Calculated properties

1. LiBiSe2 in Fd-3m: r2SCAN+rVV10 shear modulus of elasticity 26 GPa, elastic modulus (E) 64 GPa
2. monoclinic Sr2AgCu2V3O12 in #15: r2SCAN+U shear modulus of elasticity 32 GPa, elastic modulus (E) 84 GPa
3. tetragonal Sr3NdGe4O12 in #123: r2SCAN+rVV10 shear modulus of elasticity 123 GPa, elastic modulus (E) 304 GPa
4. ErScZr2Ru4 in P4mm: DFT-r2SCAN shear modulus of elasticity 78 GPa, elastic modulus (E) 202 GPa